Simulation summary

Calculations on a neutral Si(Pd) center in rhombohedral PdNiSi₄ (R-3m) (simulation box of 24 atoms) with PBEsol yield an average outward breathing displacement of the defect's nearest neighbours of 0.009 Å and a largest displacement of a host atom of 0.028 Å.
With PBEsol, we obtain for a neutral V(Mo) center in Mo₂GaC MAX phase (P6₃/mmc) (simulation box of 32 atoms) an average outward breathing displacement of the defect's nearest neighbours of -0.101 Å and a largest displacement of a host atom of 0.103 Å.
With PBEsol, we obtain for a neutral V(Ca) center (next to 3 O and 3 S) in trigonal Ca₆O₄SeS (P-3m1) (simulation box of 36 atoms) an average outward breathing displacement of the defect's nearest neighbours of 0.105 Å and a largest displacement of a host atom of 0.247 Å.
Calculations on a neutral O vacancy (next to 3 Hf) in Hf2ZrSnO8 (Pmmm) (24-atom cell) with PBEsol yield an average outward breathing displacement of the defect's nearest neighbours of 0.005 Å and a largest displacement of a host atom of 0.046 Å.